First-principles data

[r²SCAN] amorphous In-Zn oxide (In:Zn = 1:2), H atom (neighbours Zn at 1.61 Å (which has 3 O), Zn at 1.76 Å (3 O); nearest O at 2.76 and 2.77 Å) at an O vacancy holding one H (charge +1; as H on metal; the missing O was bonded to 1 In and 3 Zn; nearest metals Zn at 1.6 Å, Zn at 2.3 Å, In at 2.3 Å, Zn at 2.9 Å and Zn at 3.6 Å) (remark: such values missed their lab check, which had only other elements; a learned potential made the glass; includes a lasting rearrangement of the glass; the sign means little, as η is near 1): ²H NMR quadrupolar coupling parameter C_Q = 0.047 MHz, electric-field-gradient (EFG) asymmetry η = 0.98
[optB88-vdW//rev-vdW-DF2] reaction TiCpCl2* + AlH(CH3)2Cl* → Ti(CH3)CpCl2* + AlH(CH3)Cl* on Al-terminated γ-TiAl(110) (remark: the same calculation in rev-vdW-DF2 missed its lab check; a bond is so stretched that an adsorbate may be little more than its pieces; the barrier may be far too high, as the path may not begin at the reactant's lowest pose; only an estimate, as no saddle converged; further bonds break past the saddle): activation energy relative to the separately adsorbed reactants = 1.25 eV
[r2SCAN ΔSCF on HSE06 geometries] amorphous Al2O3 on amorphous InGaZn4O7, Zn atom (bonded to 3 O at 1.95 to 2.07 Å; 2.0 Å from the defect's centre; 1.1 Å into the amorphous InGaZn4O7 from the interface) at N on O's site with added H (charge 0; 1.7 Å into the amorphous InGaZn4O7 from the interface) in a stack (remark: atoms' shifts narrowly missed their lab check; one small model of the interface; a lower structure may be missing): Zn 2p core-level shift (CLS) referenced to the same atom in the defect-free cell = 0.26 eV
[CCSD(T)//ωB97X-D3(BJ)] GaCl(OH2) → GaCl + H2O (gas phase) (remark: not checked against measurements): BDE(0 K) = 0.26 eV
[r2SCAN+rVV10] organosilicate glass (SiCOH) with CH2 as a quarter of its bridges (modelled as Si32C16O48H32), one He atom, at one cell's bottleneck, in a ring of 7 Si, 1 C and 6 O atoms, centred 2.03 Å from the nearest atom of the undisturbed glass, closest contact He to O 2.25 Å (remark: not checked against measurements; the glass is a bond-switching model): activation energy for permeation, from the gas phase to the top of the easiest path through the glass = 0.34 eV, bottleneck energy of the easiest diffusion path through the glass, relative to the most stable site = 0.38 eV, zero-point energy (ZPE) correction to the energy barrier for permeation = 0.05 eV
[ωB97M-V//ωB97X-D3(BJ)] Ru(CO)(N2) → Ru(CO) + N2 (gas phase) (remark: not checked against measurements): BDE(0 K) = 0.76 eV
[a collision-limit estimate on CCSD(T)//PBE0-D3(BJ)] gas-phase reaction WOF4(NH2Me) → WOF4 + MeNH2 (remark: not checked against measurements): log10 of an upper bound on the high-pressure rate constant in s⁻¹ at 200 °C = 4.5, log10 of an upper bound on the high-pressure rate constant in s⁻¹ at 300 °C = 6.8, log10 of an upper bound on the high-pressure rate constant in s⁻¹ at 400 °C = 8.4
[r2SCAN ΔSCF] 2H-tungsten(IV) selenide, O substitutional on Se neighboring a N substitutional on Se, 2H polytype, at the measured lattice, charge -1, atom: N with 3 W at 2.02 Å and 1 O at 2.40 Å, part of the defect (remark: such values missed their lab check): N 1s core-level shift with respect to N_Se in the -1 charge state = -0.11 eV, initial-state contribution to the N 1s core-level shift relative to substitutional N on the Se site in charge state -1 = -0.17 eV, N 1s XPS shift due to final-state effects (referenced to nitrogen substituting for selenium in the -1 charge state) = 0.06 eV
[rev-vdW-DF2] an adlayer of CH2CHCH2 on Si-terminated NiSi2(111), 1.15 nm² cell (remark: the surface itself rearranges; a forced packing, past saturation): work function at an adsorbate density of 8.7 nm⁻² = 3.94 eV, mean atoms-in-molecules (Bader) net charge per adsorbate at 8.7 per square nanometre = -0.60 e, work function at an adsorbate density of 9.5 nm⁻² = 3.84 eV, mean atoms-in-molecules (Bader) net charge per adsorbate at 9.5 per square nanometre = -0.65 e
[optB88-vdW//r2SCAN+rVV10] amorphous SiO2 with 4.1 OH/nm², (cyclopentadienyl)tris(dimethylamido)hafnium adsorbed on a full inhibitor layer of butyltrihydroxysilane (bound by Si(nBu)(OH)3 + H* → SiC4H11O2* + H2O; 2.8 per nm²), 1.45 nm² cell (remark: not checked against measurements; one patch of a glass that a learned potential made; the slab has a lower form): molecular adsorption energy (negative if bound) = -1.33 eV
[PBE0-D3(BJ)//ωB97X-D3(BJ)] the gas-phase abstraction Rh(Me-amd)(CO)2 + H → Rh(CH3NC(CH3)NCH2)(CO)2 + H2, Me-amd: N,N'-dimethylacetamidinate (remark: the same calculation in ωB97M-V missed its lab check on transition metals' reaction enthalpies): enthalpy change of the reaction at 298 K = -71.6 kJ mol⁻¹
[r²SCAN] an extra O atom in amorphous Ta75Si25, mean over cells, most stable site half filled in equilibrium with ideal triplet O2 gas (remark: not checked against measurements; the glass itself settled at a site, which makes this unsure; a learned potential made the glass): decimal logarithm of the gas-phase pressure in bar at 25 °C = -126.9, decimal logarithm of the gas-phase pressure in bar at 100 °C = -99.5, decimal logarithm of the gas-phase pressure in bar at 400 °C = -50.9